{"compound": "Cu3AsS4", "space_group": "I-42m", "method": "r2SCAN+rVV10", "total magnetic moment per atom [μB/atom]": 0.00}
{"compound": "Ti2WB2C2", "space_group": "No. 187", "method": "r²SCAN", "rigidity modulus [GPa]": 146.4, "Young's modulus E [GPa]": 376}
{"compound": "Mo3Ge2", "space_group": "No. 139", "method": "r²SCAN", "total magnetic moment per atom [μB/atom]": 0.00}
{"compound": "SiTeSe", "space_group": "No. 14", "method": "r2SCAN+rVV10", "ΔEf [eV/atom]": -0.29}
{"compound": "Mn2CoSi3", "space_group": "No. 193", "method": "r²SCAN", "ΔEf [eV/atom]": -0.24}
{"compound": "ZnGeSiO5", "space_group": "P-1", "method": "r²SCAN", "volume [Å^3/atom]": 10.3}
{"compound": "L12 Ni3Sn", "system": "temperature: 300", "method": "r²SCAN", "Γ_4ph/Γ_total of heat-carrying phonons at 300 K (r2SCAN, BTE) [%]": 11.0, "phonon MFP at 50% of cumulative κL at 300 K from the Boltzmann transport equation with r2SCAN [nm]": 12.6}
{"compound": "MnFe3B3", "space_group": "No. 62", "system": "double counting: fixed, bands: pbesol, kelvin: 600", "method": "PBEsol+DMFT at 600 K with a fixed double counting", "proportion of states on the magnetic ions at the poorer edge of the DMFT band gap, defined as 0 if the gap is absent or set by a broad band [%]": 0.00}
{"compound": "SrC2", "space_group": "C2/m", "method": "HSE", "theoretical direct band gap [eV]": 3.95}
{"compound": "ZrAg3Si", "space_group": "No. 11", "method": "r²SCAN", "ΔEf [eV/atom]": -0.36}
{"compound": "PbZr3O2", "space_group": "No. 115", "method": "r2SCAN+rVV10", "remark": "the magnetic order is undecided", "total magnetic moment per atom [μB/atom]": 0.02}
{"compound": "Mg2FeAlMo2O8", "space_group": "No. 51", "method": "r2SCAN+U", "crystal density [g/cm3]": 4.86}
{"compound": "V8WGe", "space_group": "P2/m", "method": "r²SCAN", "rigidity modulus [GPa]": 52, "Young's modulus E [GPa]": 143}
{"compound": "Ni2ZrO4", "space_group": "P1", "method": "r2SCAN+U", "max. atomic moment [μ_B]": 1.67, "μ_0M_s [T]": 0.06, "FM stabilisation energy against the most favourable competing order [meV per magnetic atom]": -88}
{"compound": "Al5O3N3", "space_group": "No. 25", "method": "diffusion Monte Carlo on cohesion (with LDA's fixed nodes, against r2SCAN)", "change in cohesive energy on going from DFT to diffusion QMC [eV/atom]": 0.00}
{"compound": "CuO", "space_group": "P42/m", "method": "HSE", "theoretical direct band gap [eV]": 2.93}